First-principles data

compound  case  method  remark  result
bare Rh(111) slab  Ru atom (bonded to H and 6 C, and to 3 Rh of the surface) of intact adsorbed Ru(EtCp)2, coverage 1.01 per nm²  r²SCAN ΔSCF on r²SCAN+rVV10 geometries  not checked against measurements; partly dissociated, with a bond stretched by over 18%; less sure for a transition metal in a compound  core-level Ru 3d5/2 binding-energy shift (relative to Ru bonded to 10 C in gaseous Ru(EtCp)2, after adding the adsorbate-free surface's work function) -0.68 eV; initial-state part of the Ru 3d5/2 shift (relative to Ru bonded to 10 C in gaseous Ru(EtCp)2, after adding the adsorbate-free surface's work function) 2.30 eV; final-state (screening) part of the Ru 3d5/2 shift (relative to Ru bonded to 10 C in gaseous Ru(EtCp)2, after adding the adsorbate-free surface's work function) -2.98 eV
bare Ru(0001)  Ru atom (bonded to 5 C, and to 4 Ru of the surface) of intact adsorbed (benzene)(1,3-cyclohexadiene)ruthenium, coverage 0.99 per nm²  PBEsol ΔSCF on r²SCAN+rVV10 geometries  not checked against measurements; partly dissociated, with a bond stretched by over 18%; less sure for a transition metal in a compound  core-level Ru 3d5/2 binding-energy shift (relative to Ru bonded to 10 C in gaseous Ru(C6H6)(chd), after adding the adsorbate-free surface's work function) -0.40 eV
hydrogen-passivated Si(110) surface with one H per outermost Si atom  Ru atom (in HO4Ru; bonded to H and 4 O, and to 2 Si of the surface) of reacted RuO4 (split into HO3Ru (with H from the slab, on Si) and O (on Si)), coverage 0.80 per nm²  PBEsol ΔSCF on r²SCAN+rVV10 geometries  not checked against measurements; other products may be lower; less sure for a transition metal in a compound  XPS chemical shift of Ru 3d5/2 vs. Ru bonded to 4 O in RuO$_4$(g) -9.75 eV
p(2×2) asymmetric-dimer reconstruction of clean Ge(100)  Ru atom (bonded to 9 C, and to Ge of the surface) of intact adsorbed RuCp2, coverage 0.78 per nm²  PBEsol ΔSCF on r²SCAN+rVV10 geometries  not checked against measurements; partly dissociated, with a bond stretched by over 18%; less sure for a transition metal in a compound  core-level Ru 3d5/2 binding-energy shift (relative to Ru bonded to 10 C in gaseous RuCp2) -0.45 eV